Simulation summary

germanium, substitutional Cd impurity (CdGe), at the measured lattice, charge -1, spin 1/2, about Cs symmetry, nucleus: Ge with 4 Ge at 2.44 to 2.45 Å, 3.92 Å from the atom with the most spin; DD-PBE0 on HSE06 geometries (remark: probably depends on the cell's size; sensitive to the k-mesh; the isotropic part lacks core polarization); isotropic ⁷³Ge hyperfine constant -3.01 MHz; anisotropic ⁷³Ge hyperfine coupling constant b (A∥ = a + 2b) -1.42 MHz